Task: estimate the MACE-MPA-0+D3(BJ) (machine-learned potential) result for LiScNiSi (F-43m).
Answer: enthalpy of formation -0.7 eV per atom

Q: What does r2SCAN-L give for ScZrAl4 (F-43m)?
A: The enthalpy of formation is -0.6 eV per atom.

Q: What does MS-B86bl give for Na2YSbTe4 (P2/m)?
A: The theoretical band gap is 1.0 eV.

As measured, TiFeO3 (R-3) has a = 5.093, c = 14.055 Å (ilmenite, 298 K, X-ray diffraction) and a density of 4.72 g/cm³ (ilmenite, from specific gravity).
Q: What does r2SCAN give for ilmenite TiFeO3 (R-3)?
A: The length of lattice vector a is 5.083 Å, the unit cell dimension c is 13.76 Å, the theoretical density is 4.909 g cm⁻³ and the average nearest-neighbor distance is 1.932 Å.